We ran r²SCAN on a neutral vacant Cs site in Cs2AsBr5 (I4mm, tetragonal) (32 atoms per supercell) and found that its mean outward shift of the defect site's first shell of neighbours is 0.043 Å and its largest shift of a host atom is 0.120 Å.
We ran r²SCAN on Sb substituting for P (site 1 of 4) in Ga7N2P4As (Cm) (1 in 12) and found that its lattice constant a is 6.456 Å, its lattice constant b is 3.729 Å, its lattice constant c is 21.43 Å, its mean distance from the doped site to its 4 nearest neighbours is 2.526 Å and its change in volume per atom is 1.983 %.
We ran AM05 on Cd substituting for Ga (8-fold site) in SrLaGa2 (P-1) (1 in 16) (remark: doubtful: it includes the strain energy of another functional's geometry) and found that its substitution energy is 0.7 eV.
We ran r²SCAN on the (100) YbNi$_{2}$B$_{2}$C surface (I4/mmm, no. 139) (5.2 Å film) and found that its mean distance to the nearest neighbour is 1.819 Å, its distance between the film's outermost nuclei is 3.716 Å and its shortest distance between two atoms is 1.442 Å.
When neutral carbon in an interstitial position in Sr$_{2}$MgIn$_{7}$ (P$\bar{4}$m2, no. 115) (30-atom cell, from the pure elements) is calculated with BEEF-vdW (remark: doubtful: it includes the strain energy of another functional's geometry), the formation energy is 3.2 eV.
We ran rSCAN on the (001) surface of KHgSe (C2/m) (7.2 Å film) and found that its ionization potential is 3.5 eV.
When a zinc-for-gallium substitution (site 3 of 7) in Ga$_{7}$P$_{5}$Sb$_{2}$ (Cm, no. 8) (1 in 21) is calculated with r²SCAN0 (remark: doubtful), the net spin moment of the cell is 0.000 μB and the largest spin moment on one atom is 0.000 μB.
We ran GGA-PBEsol on Ag substituting for Ti in TiS2 (I41/amd) (1 in 8) and found that its substitution energy is 5.5 eV.
We ran r²SCAN+SOC on a lead-for-tantalum substitution in Ta$_{2}$Sn (I4/mmm, no. 139) (1 in 18) and found that its density of states within about 0.4 eV of the Fermi level is 0.477 states/eV per atom.
When Sr$_{2}$MnCu$_{3}$As$_{4}$ (P$\bar{4}$m2, no. 115) is calculated with SevenNet-0 (machine-learned potential) (remark: not the ground state), the bulk modulus is 68 GPa.
We ran r²SCAN on Sr3Ga3Al2 (P21/m) and found that its density of states within about 0.4 eV of the Fermi level is 0.334 states/eV per atom.
We ran DFT-LDA on an arsenic-for-germanium substitution in Sc$_{3}$CoIn$_{3}$Ge$_{2}$ (P31m, no. 157) (1 in 6) and found that its density of states within about 0.4 eV of the Fermi level is 0.535 states/eV per atom.
When KAgReBr5Cl (P1) is calculated with r²SCAN (remark: doubtful), the calculated band gap is 1.4 eV.
We ran PET-OMat-S (machine-learned potential) on neutral hydrogen in an interstitial position in Pd$_{3}$AgCu$_{2}$ (P4/mmm, no. 123) (24-atom cell, from the pure elements) and found that its formation energy is -0.1 eV.
When the (100) CaFeO$_{2}$Cl surface (C2/m, no. 12) (14.1 Å film) is calculated with SevenNet-0 (machine-learned potential) (remark: not the ground state), the surface energy is 0.7 J/m2.
When the (11$\bar{2}$0) CaGeSeO$_{6}$ surface (P312, no. 149) (4.9 Å film) is calculated with r²SCAN+D3(BJ), the electron affinity is 3.6 eV.